DFT results

C14 Laves phase TiFe2 in P63/mmc, (10-10) surface, 7.9 Å film; MACE-MPA-0 (machine-learned potential); surface energy 2.61 J/m²
TiZr$_2$C$_3$ (001) surface in Immm, #71, slab thickness = 19.5 Å; DFT (PBE); surface energy 3.16 J/m²
Pt$_2$GeSi (010) surface in Pmc2$_1$, #26, slab thickness = 6.1 Å; PET-OMAD-S (machine-learned potential); surface energy 1.84 J/m²
TiZnTe4 in P2/m, (100) surface, 5.9 Å film; PET-OMAD-S (machine-learned potential); surface energy 0.18 J/m²